Task: estimate the r²SCAN with independent particles and HSE06's gap, at long wavelengths result for YAlCO [R-3m].
Answer: long-wave birefringence by independent particles 0.085 and long-wave refractive index by independent particles 2.61

Q: What does r²SCAN with independent particles and HSE06's gap, at long wavelengths give for CuPt-ordered Ga0.5Al0.5As?
A: The long-wave birefringence by independent particles is 0.010 and the long-wave refractive index by independent particles is 3.04.

Q: What does r²SCAN with independent particles and HSE06's gap, at long wavelengths give for ScGaO3 [C2/m]?
A: The long-wave birefringence by independent particles is 0.066 and the long-wave refractive index by independent particles is 1.89.

Q: What does r²SCAN with independent particles and HSE06's gap, at long wavelengths give for ScAl2CON [R-3m]?
A: The long-wave birefringence by independent particles is 0.009 and the long-wave refractive index by independent particles is 2.45.